DFT results

a parallel bilayer of PtSe2 on GaSe in AbbA AbC stacking, sites lettered from the bottom, anions in capitals, strained to a common lattice by r2SCAN+rVV10 (remark: not checked against measurements) → stacking energy relative to AbbA BcA 77.66 meV per unit cell, interlayer distance between facing atomic planes 3.897 Å, potential step (top vacuum minus bottom vacuum) -68.0 mV
parallel bilayer of ZrSe2 on GaSe in AbbA AbC stacking, bottom-up stacking notation, uppercase anions, strained into a commensurate 1×1 cell by HSE06-D3(BJ) on r2SCAN+rVV10 geometries (remark: not checked against measurements; sensitive to the layer spacing, which this method didn't relax) → stacking energy relative to AbbA BcA 119.61 meV per unit cell
parallel bilayer of SnSe2 on GaSe in AbbA AbC stacking, bottom-up stacking notation, uppercase anions, strained into a commensurate 1×1 cell by LDA (remark: not checked against measurements) → stacking energy relative to AbbA BcA 68.48 meV per unit cell, interlayer distance between facing atomic planes 3.737 Å, potential step (top vacuum minus bottom vacuum) -79.1 mV
parallel bilayer of CdI2-type CaCl2 on InSe in AbbA CaB stacking, bottom-up stacking notation, uppercase anions, strained into a commensurate 1×1 cell by optB86b-vdW (remark: not checked against measurements; sensitive to the choice of valence shells) → stacking energy relative to AbbA BcA -6.00 meV per unit cell, interlayer distance between facing atomic planes 3.009 Å